Calculated properties

compound & symmetry & case & method & remark & surface formation energy [J m-2] \\
\hline
YScCu2O4 & P-3m1 & (11-20) surface, 8.4 Å film & DFT-PBEsol & - & 0.96 \\
Mn2Fe (001) surface & C2/c & 9.8 Å thick layer & vdW-DF3-opt1 & doubtful: it includes the strain energy of another functional's geometry & 3.18 \\
Ca3Ir2Ge4 & C2/m & (010) surface, 6.4 Å film & DFT-r2SCAN & - & 1.09 \\
PdNi2Al3 (110) surface & P4/mmm & 8.2 Å thick layer & DFT-PBEsol & - & 1.65 \\